First-principles data

amorphous 1:2:1 indium-gallium-zinc oxide, Ga atom (bonded to 4 O at 1.84 to 1.89 Å), undefected host, quenched structure no. 2 by LAK on r2SCAN geometries (remark: such values missed their lab check; a learned potential made the glass) → ⁷¹Ga QCC (C_Q) 13.3 MHz
amorphous 10:1:1 indium-gallium-zinc oxide, Ga atom (bonded to 6 O; 3.65 Å from the defect) at an O vacancy (charge 0; the missing O was bonded to 4 In; nearest metals In at 1.7 Å, In at 2.3 Å, In at 2.6 Å, In at 2.7 Å and Ga at 3.4 Å) by r2SCAN meta-GGA (remark: such values missed their lab check; a learned potential made the glass; it may ionize in a larger cell) → ⁷¹Ga QCC (C_Q) -10.7 MHz, electric-field-gradient (EFG) asymmetry η 0.88
amorphous In-Ga-O with In:Ga = 1:5, Ga atom (bonded to 4 O; to 5 O without the defect; 3.53 Å from the defect) at an O vacancy (charge +2; the missing O was bonded to 4 Ga; nearest metals Ga at 2.2 Å, Ga at 2.2 Å, Ga at 2.5 Å, Ga at 2.7 Å and Ga at 3.5 Å) by LAK on r2SCAN geometries (remark: such values missed their lab check; a learned potential made the glass; the sign means little, as η is near 1) → ⁷¹Ga QCC (C_Q) 14.5 MHz
amorphous In-Ga-O with In:Ga = 1:1, Ga atom (bonded to 4 O at 1.82 to 1.87 Å), undefected host, quenched structure no. 1 by r2SCAN meta-GGA (remark: such values missed their lab check; a learned potential made the glass) → ⁷¹Ga QCC (C_Q) 18.2 MHz, electric-field-gradient (EFG) asymmetry η 0.58
amorphous Ga2O3, Ga atom (bonded to 5 O; to 4 O without the defect; 2.72 Å from the defect) at interstitial H (charge -1; as a hydroxyl; nearest metals Ga at 2.4 Å, Ga at 2.6 Å, Ga at 2.7 Å, Ga at 2.8 Å and Ga at 2.9 Å) by LAK on r2SCAN geometries (remark: such values missed their lab check; a learned potential made the glass; metals trap two of the electrons, and in HSE06 such forms are almost never as stable as charge +1; includes a lasting rearrangement of the glass) → ⁷¹Ga QCC (C_Q) -14.8 MHz
amorphous Ga-Zn-O with Ga:Zn = 2:1, Ga atom (with a share of the trapped electrons; neighbours O at 1.94, 1.97, 1.97 and 2.09 Å; nearest metal Ga at 2.41 Å; 2.52 Å from the defect) at interstitial H (charge -1; as a hydroxyl; nearest metals Ga at 2.5 Å, Ga at 2.5 Å, Zn at 2.9 Å, Ga at 3.0 Å and Ga at 3.2 Å) by r2SCAN meta-GGA (remark: such values missed their lab check; a learned potential made the glass; metals trap two of the electrons, and in HSE06 such forms are almost never as stable as charge +1; includes a lasting rearrangement of the glass; the sign means little, as η is near 1) → ⁷¹Ga QCC (C_Q) 28.6 MHz, electric-field-gradient (EFG) asymmetry η 0.96
low-density amorphous InGaZnO4 (5.24 g/cm³), Ga atom (bonded to 4 O; 3.62 Å from the defect) at an O vacancy holding one H (charge -1; as H on metal; the missing O was bonded to 2 In, 1 Ga and 1 Zn; nearest metals Zn at 1.8 Å, Ga at 1.9 Å, In at 2.0 Å, In at 2.6 Å and In at 3.8 Å) by r2SCAN meta-GGA (remark: such values missed their lab check; a learned potential made the glass; it may ionize in a larger cell; metals trap two of the electrons, and in HSE06 such forms are almost never as stable as charge +1) → ⁷¹Ga QCC (C_Q) 32.6 MHz, electric-field-gradient (EFG) asymmetry η 0.39
amorphous In-Ga-O with In:Ga = 1:2, Ga atom (bonded to 4 O at 1.81 to 1.90 Å) (the higher in coupling of 2 such), undefected host, quenched structure no. 1 by LAK on r2SCAN geometries (remark: such values missed their lab check; a learned potential made the glass) → ⁷¹Ga QCC (C_Q) 15.7 MHz
amorphous 1:1:4 indium-gallium-zinc oxide, Ga atom (bonded to 4 O at 1.79 to 1.86 Å), undefected host, quenched structure no. 4 by LAK on r2SCAN geometries (remark: such values missed their lab check; a learned potential made the glass) → ⁷¹Ga QCC (C_Q) 13.2 MHz
amorphous Ga-Zn oxide (Ga:Zn = 5:1), Ga atom (bonded to 5 O; 3.89 Å from the defect) at an O vacancy holding one H (charge +1; as H on metal; the missing O was bonded to 3 Ga; nearest metals Ga at 1.8 Å, Ga at 2.2 Å, Ga at 2.4 Å, Ga at 3.3 Å and Ga at 3.5 Å) by LAK on r2SCAN geometries (remark: such values missed their lab check; a learned potential made the glass) → ⁷¹Ga QCC (C_Q) 11.2 MHz
amorphous 2:1:1 indium-gallium-zinc oxide, Ga atom (bonded to 5 O; to 4 O without the defect; 3.49 Å from the defect) at interstitial H (charge -1; as H on metal; nearest metals Zn at 1.6 Å, In at 1.8 Å, In at 3.2 Å, In at 3.4 Å and Ga at 3.5 Å) by HSE06 on r2SCAN geometries (remark: such values missed their lab check; a learned potential made the glass; usually not the lowest form at this charge; includes a lasting rearrangement of the glass) → ⁷¹Ga QCC (C_Q) 16.1 MHz
amorphous 2:1:2 indium-gallium-zinc oxide, Ga atom (bonded to 5 O; 3.41 Å from the defect) at interstitial H (charge -1; as H on metal; nearest metals Zn at 1.8 Å, In at 1.9 Å, Zn at 2.4 Å, In at 3.3 Å and Zn at 3.4 Å) by HSE06 on r2SCAN geometries (remark: such values missed their lab check; a learned potential made the glass; usually not the lowest form at this charge) → ⁷¹Ga QCC (C_Q) 15.7 MHz
amorphous 1:4:1 indium-gallium-zinc oxide, Ga atom (bonded to 5 O; to 6 O without the defect; 2.36 Å from the defect) at interstitial H (charge -1; as a hydroxyl; nearest metals Ga at 2.4 Å, Ga at 2.5 Å, Ga at 2.9 Å, In at 3.1 Å and Ga at 3.3 Å) by LAK on r2SCAN geometries (remark: such values missed their lab check; a learned potential made the glass; metals trap two of the electrons, and in HSE06 such forms are almost never as stable as charge +1) → ⁷¹Ga QCC (C_Q) 22.9 MHz
amorphous In-Ga oxide (In:Ga = 3:1), Ga atom (bonded to 4 O; 2.08 Å from the defect) at an O vacancy (charge +2; the missing O was bonded to 1 In and 2 Ga; nearest metals Ga at 2.0 Å, Ga at 2.1 Å, In at 2.2 Å, Ga at 3.2 Å and In at 3.2 Å) by r2SCAN meta-GGA (remark: such values missed their lab check; a learned potential made the glass) → ⁷¹Ga QCC (C_Q) -16.5 MHz, electric-field-gradient (EFG) asymmetry η 0.87
amorphous 1:3:6 indium-gallium-zinc oxide, Ga atom (bonded to 5 O; 3.73 Å from the defect) at an O vacancy holding one H (charge -1; as H on metal; the missing O was bonded to 2 Ga and 2 Zn; nearest metals Ga at 1.3 Å, Zn at 1.8 Å, Zn at 2.0 Å, Zn at 3.1 Å and Ga at 3.6 Å) by HSE06 on r2SCAN geometries (remark: such values missed their lab check; a learned potential made the glass; metals trap two of the electrons, and in HSE06 such forms are almost never as stable as charge +1; includes a lasting rearrangement of the glass) → ⁷¹Ga QCC (C_Q) 8.6 MHz
amorphous In-Ga-O with In:Ga = 2:1, Ga atom (bonded to 5 O; 3.36 Å from the defect) at interstitial H (charge +1; as a hydroxyl; nearest metals In at 2.6 Å, In at 2.6 Å, In at 2.9 Å, In at 3.2 Å and Ga at 3.4 Å) by HSE06 on r2SCAN geometries (remark: such values missed their lab check; a learned potential made the glass) → ⁷¹Ga QCC (C_Q) 9.0 MHz
amorphous 3:1:1 indium-gallium-zinc oxide, Ga atom (bonded to 4 O; 3.76 Å from the defect) at interstitial H (charge -1; as a hydroxyl; nearest metals Ga at 2.4 Å, Zn at 2.7 Å, Ga at 2.8 Å, Zn at 2.8 Å and Zn at 3.0 Å) by HSE06 on r2SCAN geometries (remark: such values missed their lab check; a learned potential made the glass; it may ionize in a larger cell; metals trap two of the electrons, and in HSE06 such forms are almost never as stable as charge +1; includes a lasting rearrangement of the glass) → ⁷¹Ga QCC (C_Q) 20.7 MHz
amorphous 4:2:3 indium-gallium-zinc oxide, Ga atom (bonded to 5 O; 3.78 Å from the defect) at an O vacancy holding one H (charge +1; as H on metal; the missing O was bonded to 3 In and 1 Zn; nearest metals In at 2.1 Å, In at 2.3 Å, Zn at 2.3 Å, In at 2.4 Å and Zn at 3.2 Å) by r2SCAN meta-GGA (remark: such values missed their lab check; a learned potential made the glass; the sign means little, as η is near 1) → ⁷¹Ga QCC (C_Q) -7.2 MHz, electric-field-gradient (EFG) asymmetry η 0.95
amorphous 2:2:1 indium-gallium-zinc oxide, Ga atom (bonded to 4 O; 2.40 Å from the defect) at interstitial H (charge +1; as a hydroxyl; nearest metals Ga at 2.4 Å, In at 2.5 Å, Ga at 2.7 Å, Ga at 2.8 Å and In at 3.2 Å) by LAK on r2SCAN geometries (remark: such values missed their lab check; a learned potential made the glass) → ⁷¹Ga QCC (C_Q) -20.7 MHz
amorphous In-Ga-Zn oxide (In:Ga:Zn = 1:3:2), Ga atom (bonded to 4 O; 2.14 Å from the defect) at an O vacancy (charge 0; the missing O was bonded to 3 Ga; nearest metals Ga at 1.4 Å, Ga at 1.7 Å, Ga at 2.1 Å, Ga at 3.5 Å and Ga at 3.5 Å) by r2SCAN meta-GGA (remark: such values missed their lab check; a learned potential made the glass) → ⁷¹Ga QCC (C_Q) -20.1 MHz, electric-field-gradient (EFG) asymmetry η 0.33
amorphous 4:1:1 indium-gallium-zinc oxide, Ga atom (bonded to 4 O; 2.37 Å from the defect) at interstitial H (charge -1; as a hydroxyl; nearest metals Ga at 2.4 Å, In at 2.6 Å, In at 2.7 Å, In at 2.8 Å and In at 3.2 Å) by HSE06 on r2SCAN geometries (remark: such values missed their lab check; a learned potential made the glass; metals trap two of the electrons, and in HSE06 such forms are almost never as stable as charge +1; includes a lasting rearrangement of the glass; the sign means little, as η is near 1) → ⁷¹Ga QCC (C_Q) -18.8 MHz
amorphous 1:1:2 indium-gallium-zinc oxide, Ga atom (neighbours O at 1.81, 1.84 and 1.85 Å; H at 1.66 Å; nearest metal Zn at 2.98 Å; 1.66 Å from the defect) at an O vacancy holding one H (charge +1; as H on metal; the missing O was bonded to 1 Ga and 2 Zn; nearest metals Ga at 1.8 Å, Zn at 2.0 Å, Zn at 2.5 Å, Zn at 3.5 Å and Zn at 3.7 Å) by r2SCAN meta-GGA (remark: such values missed their lab check; a learned potential made the glass) → ⁷¹Ga QCC (C_Q) -12.1 MHz, electric-field-gradient (EFG) asymmetry η 0.60